DFT results

trigonal CNaO2Zr2 (P-3m1, trigonal) by phonons alone in PBEsol, at 300 K => electron mean free path λ (300 K) 7.6 nm
CoO2Pd delafossite by phonons alone in PBEsol, at 300 K => electron mean free path λ (300 K) 48.0 nm
hexagonal As2GeLu3Ru3 (P-62m, hexagonal) by phonons alone in PBEsol, at 300 K => electron mean free path λ (300 K) 11.9 nm
tetragonal H2IrSc2 (I4/mmm, tetragonal) by phonons alone in r2SCAN, at 300 K => electron mean free path λ (300 K) 16.7 nm
tetragonal MgRu2Y3 (P4/mmm, tetragonal) by phonons alone in PBEsol, at 300 K => electron mean free path λ (300 K) 9.3 nm
tetragonal Cu2Ge2Yb (I4/mmm, tetragonal) by phonons alone in PBEsol, at 300 K => electron mean free path λ (300 K) 12.8 nm
ZrTa2C2 (R-3m) by phonons alone in PBEsol, at 300 K => electron mean free path λ (300 K) 16.3 nm
hexagonal GaRe2 (P6_3/mmc, hexagonal) by phonons alone in PBEsol, at 300 K => electron mean free path λ (300 K) 5.1 nm
hexagonal SSn3Ti5 (P6_3/mcm, hexagonal) by phonons alone in r2SCAN, at 300 K => electron mean free path λ (300 K) 3.7 nm
cubic Li3Tl (Fm-3m, cubic) by phonons alone in PBEsol, at 300 K => electron mean free path λ (300 K) 7.2 nm
cubic Rh3Sb (Pm-3m, cubic) by phonons alone in PBEsol, at 300 K => electron mean free path λ (300 K) 9.1 nm
Ni3HgBiS2 (R-3m) by phonons alone in PBEsol, at 300 K => electron mean free path λ (300 K) 5.7 nm
tetragonal MgNi2P2 (I4/mmm, tetragonal) by phonons alone in PBEsol, at 300 K => electron mean free path λ (300 K) 7.9 nm
tetragonal BaGeSiZn2 (I4mm, tetragonal) by phonons alone in PBEsol, at 300 K => electron mean free path λ (300 K) 10.9 nm
NaPd2Zn3 (P6/mmm) by phonons alone in PBEsol, at 300 K => electron mean free path λ (300 K) 21.9 nm
C15 TaV2 (Fd-3m, cubic) by phonons alone in r2SCAN, at 300 K => electron mean free path λ (300 K) 1.5 nm